Calculated properties

* the reaction PhEt* + O* → cyclo[C(CHCH3)CHCHCHCHCH]* + OH* on Mo(321), PhEt: ethylbenzene: r²SCAN+rVV10//rev-vdW-DF2 (remark: not checked against measurements) reaction energy (each species adsorbed separately) -0.22 eV
* Ru(acac)(CO)2* → Ru(CO)2* + acac* on Ru(10-15), acac: acetylacetonate: r²SCAN+rVV10//rev-vdW-DF2 (remark: this method puts whole depositions too far uphill) reaction energy (each species adsorbed separately) -0.50 eV